{"formula": "monoclinic Ga4Al2P3As3", "sg": "Pm", "case": "silicon atom occupying a phosphorus lattice site (Si_P) (site 1 of 3), 1 in 6", "xc": "DFT (PBEsol)", "substitution energy E_sub [eV]": 1.9}